Computed values

- FeRb2O3 [C2/m]: r2SCAN+U ΔH_f -1.5 eV/atom
- VMgO3 [C2/m]: r2SCAN meta-GGA ΔH_f -2.8 eV/atom